Crystal & Space group & Functional & Result & expt. \\
\hline
K2NiF5 & P4/mmm & r²SCAN+U & average electron effective mass 41.00 m₀ & - \\
C38H34N6O2 & P-1 & r²SCAN + SOC & valence-band spin splitting Δv 0.00 meV; spin-splitting parameter α of the valence band 0.00 eV Å; SOC-induced conduction-band spin splitting 0.00 meV; SOC-induced spin-splitting parameter α (conduction band) 0.00 eV Å & - \\
BaFeH2P3O11 & P1 & r²SCAN+U & hole mass along an axis tilted 10° from [10−1] 4.3 m₀; hole mass along an axis tilted 11° from [111] 12 m₀; hole mass along an axis tilted 8° from [1−11] 29 m₀ & - \\
Mg2Ir2Sn & C2/c & DFT-r2SCAN & optical absorption per unit volume of a small spherical particle in water between 400 and 700 nm 14 μm²/μm³; optical absorption per unit volume of a small spherical particle in water between 700 and 1350 nm 5.2 μm²/μm³ & - \\
La6SiSe3S2 & C2/m & r²SCAN+rVV10 & bare intraband plasma frequency ħω_p 3.39 eV; minimum principal-axis bare plasma energy ħω_p,min 2.91 eV; position of the lowest plasmon resonance 11.73 eV; solar energy absorption of an opaque layer 56 %; visible light transmittance of a 10 nm film 63 %; hyperbolic bandwidth 0.00 eV & - \\
Y11Ru4In9 & Cmmm & DFT-r2SCAN & ΔHf -0.58 eV atom⁻¹ & - \\
Cs3Ca2USe6 & C2/m & r²SCAN+rVV10 & E above hull 0.0 meV atom⁻¹; cohesive energy of the solid 4.22 eV atom⁻¹; crystallographic density Dx 5.05 g/cm3; energy of formation including the spin-orbit interaction -1.810 eV atom⁻¹ & - \\
Ca8SnBi5 & I-4 & r²SCAN+rVV10 & slope of ln(magnetic moment) vs. ln(volume) 1.44; bulk modulus −V(∂P/∂V) 37.1 GPa & - \\
CrPd6Cu2 & C2/m & DFT-r2SCAN & theoretical energy band gap 0.00 eV & - \\
CaPtSi2 & Cmcm & DFT-r2SCAN & elastic stiffness C44 59.4 GPa; elastic stiffness C55 42.7 GPa; elastic stiffness C66 42.8 GPa & - \\
K4CuNp3O12 & I4/mmm & r²SCAN shifted to the HSE06 gap & direct absorption edge (α = 1 μm⁻¹) 3.34 eV; theoretical onset energy in excess of the band gap Eg 0.41 eV; direct absorption edge (α = 10 μm⁻¹) 3.38 eV; α_dir(589 nm) 0.00 per μm; limiting efficiency of a 0.5-micrometre-thick solar cell based on the direct absorption spectrum 0.8 % & - \\
C12H11Cl2N5O2 & P-1 & r²SCAN+rVV10 & H–N nearest-neighbor distance 1.02 Å; C–H nearest-neighbor distance 1.08 Å; C–O nearest-neighbor distance 1.22 Å; C–N nearest-neighbor distance 1.29 Å; shortest C–C distance 1.38 Å; C–Cl nearest-neighbor distance 1.72 Å & - \\
Lu3Ru & Pnma & DFT-r2SCAN & shear elastic modulus 35.1 GPa; tensile modulus 90.8 GPa; ν 0.29; crystallographic density Dx 10.7 g/cm3; bulk modulus −V(∂P/∂V) 73.2 GPa; universal anisotropy 0.25 & - \\
Ca3Zn2In3 & Cmcm & DFT-r2SCAN & Bader partial charge averaged over Ca sites 1.36 e; Bader partial charge averaged over Zn sites -0.65 e; Bader partial charge averaged over In sites -0.92 e & - \\
Al & P-62m & DFT-r2SCAN & bare intraband plasma frequency ħω_p 10.07 eV; minimum principal-axis bare plasma energy ħω_p,min 9.66 eV; position of the lowest plasmon resonance 15.90 eV; −Re(ε)/Im(ε) at a wavelength of 633 nm 3.5; solar energy absorption of an opaque layer 6 %; visible light transmittance of a 10 nm film 8 % & Al (fcc, Fm-3m): plasma energy 14.75 eV (optical) \\
Heusler Ru2CrGe & - & DFT-r2SCAN & shear elastic modulus 149 GPa; tensile modulus 372 GPa; ν 0.25; crystallographic density Dx 10.2 g/cm3; bulk modulus −V(∂P/∂V) 252 GPa; universal anisotropy 0.04 & - \\